Calculated properties

Formula  System  Theory  Remark  log₁₀ of the equilibrium fractional surface coverage of the undissociated molecule at 250 °C, reactions excluded
pristine W(110)  HfCl4 adsorbed on a full inhibitor layer of 1-hexyne (bound by BuCCH → C6H9* + ½ H2; 5.4 per nm²), less one molecule per cell,, supercell area 1.48 nm², p_gas = 10 Pa  transition-state theory on optB88-vdW//r2SCAN+rVV10  not checked against measurements; with estimated vibrations  -8.7